Formula  Space group  System  Functional  Remark  Result
non-crystalline In–Ga–Zn oxide with [In]:[Ga]:[Zn] = 1:4:1  -  O atom (bonded to 2 In and 2 Ga; to 2 In and 1 Ga without the defect; 3.46 Å from the defect) at an O vacancy holding two H (charge +2; as one H on metal and a hydroxyl; the missing O was bonded to 2 Ga and 1 Zn; nearest metals Ga at 1.8 Å, Ga at 1.9 Å, Zn at 2.6 Å, Ga at 2.9 Å and Ga at 3.7 Å)  DFT-r2SCAN  not checked against measurements; a learned potential made the glass; without the cell's charged background, about 0.2 eV higher per unit of positive charge; with the core hole its sign may differ  initial-state O 1s binding-energy shift (relative to its element's mean in the defect-free film) 0.20 eV; initial-state O 1s binding-energy shift (relative to the same atom without the defect) 0.63 eV
zinc-blende GaAs  F-43m  interstitial Au, charge +1, no free-carrier scattering, 1e20 defects/cm³  PBEsol (partly with r2SCAN force constants) + T-matrix and Boltzmann transport  the same calculation in r2SCAN missed its lab check on dopants that give free carriers; the defect's scattering is probably a little low; rough, as an atom is too loosely held to be harmonic  reduction of the lattice thermal conductivity at 300 K 60 %; added thermal resistivity at 300 K 42 m K/kW
chlorinated rutile TiO2(110), with 2.6 terminal Cl and 2.6 bridging Cl per nm²  -  C atom (bonded to 3 H and O) of intact adsorbed MeOH, coverage = 0.87/nm2  r2SCAN on r2SCAN+rVV10 geometries  -  Bader charge of C (ground state) 0.45 e; Bader charge of C (with the core hole, counting its charge) -0.60 e; adsorbate's gain of Bader electrons with the core hole (which overstates the charge transfer) 0.17
carbon-bridged OSG (SiCOH) with bridging CH2:O = 1:3 (model Si32C16O48H32)  -  reaction Si-C + HBr → Si-Br + H-C of one molecule with one Si-C bond, for one representative 1.85 Å Si–C bond, attacked Si coordinated by 2 O and 2 C, leaving C by 2 H and 2 Si, at 110°, 110° and 111° to the breaking bond  transition-state theory on r2SCAN+rVV10  not checked against measurements; the glass is a bond-switching model; no tunnelling or back reaction  log10 of the prefactor in s⁻¹ (including the zero-point term, 900 °C) 11.5
Mn solute at the fcc Cu Σ7 (321)[-111] STGB  -  substitutional at Cu site, 1.05 solute atoms/nm²  DFT-PBEsol  -  magnetic moment of the Mn solute 3.78 μB
amorphous ternary oxide containing indium and gallium in a mole ratio of 3 to 1  -  In atom (bonded to 6 O at 2.11 to 2.45 Å), quenched, defect-free, sample ID 6  HSE06 on r2SCAN geometries  such values missed their lab check, which had only other elements; a learned potential made the glass  quadrupole coupling C_Q of ¹¹⁵In 205 MHz
reconstructed, initially clean β-Si3N4(0001) surface with 4.0 adsorbed H atoms per nm²  -  in-plane supercell area: 1.50 nm2  r2SCAN+rVV10  -  shift of the vacuum level from the unmodified surface (against the potential deep in the slab) -0.99 eV
amorphous GeSe  -  reaction Ge-Ge + H2 → Ge-H + H-Ge of one molecule with one Ge-Ge bond, at one 2.55 Å bond picked as typical, with the attacked Ge bonded to 2 Se and 2 Ge, and the leaving Ge to 3 Se and 1 Ge at angles of 105°, 115° and 132° to the bond  r2SCAN+rVV10  barely checked against measurements; a learned potential made the glass; other bonds change too; probably about 0.2 eV too low, to judge by coupled cluster on molecules; a higher saddle may lie on the way  activation barrier (from the molecule's lowest state beside the bond) 1.10 eV
alpha-GaN  -  F–Al complex (F_N–Al_Ga), charge +1, spin 1/2, about Cs symmetry, nucleus: N with 4 Ga at 1.94 Å, 1.94 Å from the atom with the most spin  DFT-HSE06  this charge is never the stable one  net p spin on the atom (in its PAW sphere) 0.046 electrons
an O vacancy near the interface of amorphous SiO2 on β-Ga2O3(-201)  -  1.3 Å into the amorphous SiO2 from interface 2, at a site bonded to 2 Si  HISS  one site in one model; the same calculation in HSE06 missed its lab check  transition level above valence band of β-Ga2O3 (+2/0) 4.08 eV
interstitial O in the Ru(0001) subsurface  -  least strongly bound atom of the O adlayer (10.5 nm⁻², 6 per cell), lowest-energy site at a depth of up to 2.15 Å, other adatoms remaining on the surface  rev-vdW-DF2  -  height of O above the clean surface's top atoms -1.13 Å; distance from O to the nearest Ru 1.91 Å; distance from O to the nearest other O of the layer 3.29 Å; Bader charge of O -0.88 e
α-cristobalite SiO2(101) with 4.9 single silanols per nm²  -  I atom (bonded to B; one of 3 alike) of intact adsorbed BI3, coverage 0.61 per nm²  PBEsol ΔSCF on r2SCAN+rVV10 geometries  its lab check passed, but had no case like this  core-level I 3d5/2 binding energy (from the vacuum level of the adsorbate-free surface, calibrated to one measured line) 625.61 eV